optB88-vdW//rev-vdW-DF2 gives SiH2Cl2* → SiH2Cl* + Cl* on Si-terminated C54-TiSi2(111) with 8.8 Br/nm² preadsorbed (slab area 1.36 × 10⁻¹⁴ cm² per cell) (remark: the same calculation in rev-vdW-DF2 missed its lab check on clean surfaces' barriers; the layer has a lower arrangement that the search missed; the surface itself rearranges; counts from the reactant's rearranged layer; the top may be too high, as its layer is in a higher form than the reactant's; the search may have missed a lower arrangement of the layer; may include a further rebuilding of the surface; the layer is metastable; only an estimate, as no saddle converged) an energy of the transition state relative to the gas-phase reactant of 2.57 eV.

optB88-vdW//rev-vdW-DF2 predicts that the reaction Rh(C2H4)2(Cp)* → Rh(C2H4)(Cp)* + C2H4* on Rh(111) precovered with 5.1 H per nm² (slab area 1.57 × 10⁻¹⁴ cm² per cell) (remark: the same calculation in rev-vdW-DF2 missed its lab check on clean surfaces' barriers; a lower path, on which other bonds change too, may exist; any barrier to entering the layer is left out; only an estimate, as no saddle converged) has an energy of the transition state relative to the gas-phase reactant of -0.26 eV.

rev-vdW-DF2 predicts that the dissociation of Al(CH3CH(CH2)CH3)I2* into AlI2* and CH3CH(CH2)CH3* on Al-terminated Al3Ti(110) (remark: this method missed its lab check) has an energy of the transition state relative to the gas-phase reactant of -1.74 eV.

RPBE//rev-vdW-DF2 gives the elementary step SiF3N(CH3)2* → N(CH3)2* + SiF3* on NiSi(111) with mixed Ni/Si termination an energy of the transition state relative to the gas-phase reactant of 0.69 eV.

RPBE//rev-vdW-DF2 gives the reaction Ru(EtCp)(dmpd)* → Ru(CH3C(CH)CHC(CH2)CH3)(EtCp)* + H* on Ru(0001) precovered with 1.3 dmpd per nm² (1.59 nm² cell, dmpd: 2,4-dimethylpentadienyl) (remark: any barrier to entering the layer is left out) an energy of the transition state relative to the gas-phase reactant of 2.70 eV.

optB88-vdW//rev-vdW-DF2 gives the reaction Cu(hfac)(vtms)* → Cu(vtms)* + hfac* on Al-terminated θ-CuAl2(001) precovered with 21.9 Cu per nm² (1.83 nm² cell, hfac: hexafluoroacetylacetonate, vtms: vinyltrimethylsilane, SiC5H12) (remark: the same calculation in rev-vdW-DF2 missed its lab check on clean surfaces' barriers; the saddle has no imaginary mode on a rigid slab; the surface itself rearranges; counts from the reactant's rearranged layer; the layer is metastable) an energy of the transition state relative to the gas-phase reactant of -2.27 eV.

r²SCAN+rVV10//rev-vdW-DF2 predicts that the reaction Mo(PhEt)2* → Mo(cyclo[C(CHCH3)CHCHCHCHCH])(PhEt)* + H* on Mo(110) precovered with 4.6 NH per nm² (1.75 nm² cell, PhEt: ethylbenzene) (remark: the same calculation in rev-vdW-DF2 missed its lab check on clean surfaces' barriers; any barrier to entering the layer is left out) has an energy of the transition state relative to the gas-phase reactant of -1.19 eV.

RPBE//rev-vdW-DF2 gives SiCl2F2* → SiCl2F* + F* on the Si-terminated Mo5Si3(110) surface an energy of the transition state relative to the gas-phase reactant of 1.37 eV.

rev-vdW-DF2 predicts that the loss of one Cl atom from adsorbed AlHCl2 to the Ir(111) surface, leaving AlHCl* and Cl* (remark: this method missed its lab check) has an energy of the transition state relative to the gas-phase reactant of -2.74 eV.

rev-vdW-DF2 predicts that the reaction N2H4* → NH2NH* + H* on Hf/N-terminated HfN(100) (remark: this method missed its lab check; the barrier may be too low, as DFT didn't follow the whole path) has an energy of the transition state relative to the gas-phase reactant of -0.77 eV.

RPBE//rev-vdW-DF2 predicts that dissociation of adsorbed SiF3I into SiF2I* and F* on Si-terminated t-WSi2(112) (tetragonal) has an energy of the transition state relative to the gas-phase reactant of 1.34 eV.

RPBE//rev-vdW-DF2 gives SiCl3I* → SiCl2I* + Cl* on the Si-terminated (10-11) surface of hexagonal MoSi2 (remark: the surface itself rearranges) an energy of the transition state relative to the gas-phase reactant of 1.51 eV.